Computed values

rutile SnO2 in P42/mnm, substitutional calcium on the tin site, most stable configuration of each charge state
functional: HSEsol
remark: the supercell may bias an open shell's anisotropy; not checked against measurements
lowest principal value of the elastic dipole (positive if it expands the crystal) (charge -1, Fermi level at the valence band top): 15.4 eV
middle principal value of the elastic dipole (positive if it expands the crystal) (charge -1, Fermi level at the valence band top): 15.7 eV
highest principal value of the elastic dipole (positive if it expands the crystal) (charge -1, Fermi level at the valence band top): 18.1 eV

β-Si3N4 in P63/m, complex formed by substitutional aluminum on the silicon site and substitutional magnesium on the silicon site, most stable configuration of each charge state
functional: DFT-r2SCAN
remark: the pair may not be bound; the supercell may bias an open shell's anisotropy; not checked against measurements
lowest principal value of the elastic dipole (positive if it expands the crystal) (charge -2, Fermi level at the valence band top): 18.2 eV
middle principal value of the elastic dipole (positive if it expands the crystal) (charge -2, Fermi level at the valence band top): 25.2 eV
highest principal value of the elastic dipole (positive if it expands the crystal) (charge -2, Fermi level at the valence band top): 26.9 eV

baddeleyite (ZrO2), complex formed by substitutional germanium on the zirconium site and substitutional magnesium on the zirconium site, most stable configuration of each charge state
functional: DFT-r2SCAN
remark: not checked against measurements
lowest principal value of the elastic dipole (positive if it expands the crystal) (charge -2, Fermi level at the valence band top): -15.4 eV
middle principal value of the elastic dipole (positive if it expands the crystal) (charge -2, Fermi level at the valence band top): -1.2 eV
highest principal value of the elastic dipole (positive if it expands the crystal) (charge -2, Fermi level at the valence band top): 4.2 eV

wurtzite GaN, complex formed by substitutional calcium on the gallium site and substitutional iron on the gallium site, most stable configuration of each charge state
functional: HSEsol
remark: not checked against measurements
lowest principal value of the elastic dipole (positive if it expands the crystal) (charge -1, Fermi level at the valence band top): 13.6 eV
middle principal value of the elastic dipole (positive if it expands the crystal) (charge -1, Fermi level at the valence band top): 15.6 eV
highest principal value of the elastic dipole (positive if it expands the crystal) (charge -1, Fermi level at the valence band top): 16.1 eV

zinc-blende InP in F-43m, Mg on In's site next to N on P's site, in its lowest form at each charge
functional: DFT-HSE06
lowest principal value of the elastic dipole (positive if it expands the crystal) (charge -1, Fermi level at the valence band top): -13.1 eV
middle principal value of the elastic dipole (positive if it expands the crystal) (charge -1, Fermi level at the valence band top): -13.1 eV
highest principal value of the elastic dipole (positive if it expands the crystal) (charge -1, Fermi level at the valence band top): -12.5 eV

alpha-Al2O3 in R-3c, La on Al's site next to interstitial O, in its lowest form at each charge
functional: DD-r2SCAN
remark: the supercell may bias an open shell's anisotropy; not checked against measurements
lowest principal value of the elastic dipole (positive if it expands the crystal) (charge +1, Fermi level at the valence band top): 37.1 eV
middle principal value of the elastic dipole (positive if it expands the crystal) (charge +1, Fermi level at the valence band top): 45.2 eV
highest principal value of the elastic dipole (positive if it expands the crystal) (charge +1, Fermi level at the valence band top): 57.7 eV

w-AlN, complex formed by substitutional hafnium on the aluminum site and substitutional hafnium on the aluminum site, most stable configuration of each charge state
functional: DD-r2SCAN
remark: the spin is unsure; not checked against measurements
lowest principal value of the elastic dipole (positive if it expands the crystal) (charge 0): 16.5 eV
middle principal value of the elastic dipole (positive if it expands the crystal) (charge 0): 25.2 eV
highest principal value of the elastic dipole (positive if it expands the crystal) (charge 0): 33.3 eV

c-Si, complex formed by substitutional indium and substitutional sulfur, most stable configuration of each charge state
functional: DFT-r2SCAN
lowest principal value of the elastic dipole (positive if it expands the crystal) (charge 0): 2.6 eV
middle principal value of the elastic dipole (positive if it expands the crystal) (charge 0): 7.7 eV
highest principal value of the elastic dipole (positive if it expands the crystal) (charge 0): 7.7 eV

alpha-quartz SiO2, complex formed by substitutional carbon on the oxygen site and substitutional gallium on the silicon site, most stable configuration of each charge state
functional: DFT-r2SCAN
remark: the supercell may bias an open shell's anisotropy; not checked against measurements
lowest principal value of the elastic dipole (positive if it expands the crystal) (charge -1, Fermi level at the valence band top): 1.4 eV
middle principal value of the elastic dipole (positive if it expands the crystal) (charge -1, Fermi level at the valence band top): 3.8 eV
highest principal value of the elastic dipole (positive if it expands the crystal) (charge -1, Fermi level at the valence band top): 9.3 eV

Si2N2O in Cmc21, complex formed by substitutional aluminum on the silicon site and an oxygen-on-nitrogen antisite defect, most stable configuration of each charge state
functional: HSEsol
remark: not checked against measurements
lowest principal value of the elastic dipole (positive if it expands the crystal) (charge 0): 0.2 eV
middle principal value of the elastic dipole (positive if it expands the crystal) (charge 0): 2.7 eV
highest principal value of the elastic dipole (positive if it expands the crystal) (charge 0): 5.4 eV

Cu2O in Pn-3m, complex formed by substitutional chlorine on the oxygen site and substitutional nitrogen on the oxygen site, most stable configuration of each charge state
functional: DFT-HSE06
remark: not checked against measurements
lowest principal value of the elastic dipole (positive if it expands the crystal) (charge 0): 9.7 eV
middle principal value of the elastic dipole (positive if it expands the crystal) (charge 0): 11.0 eV
highest principal value of the elastic dipole (positive if it expands the crystal) (charge 0): 12.1 eV

ferroelectric orthorhombic HfO2, complex formed by substitutional nitrogen on the oxygen site and substitutional tantalum on the hafnium site, most stable configuration of each charge state
functional: DFT-HSE06
remark: the supercell may bias an open shell's anisotropy; not checked against measurements
lowest principal value of the elastic dipole (positive if it expands the crystal) (charge +1, Fermi level at the valence band top): -5.8 eV
middle principal value of the elastic dipole (positive if it expands the crystal) (charge +1, Fermi level at the valence band top): -2.6 eV
highest principal value of the elastic dipole (positive if it expands the crystal) (charge +1, Fermi level at the valence band top): 0.6 eV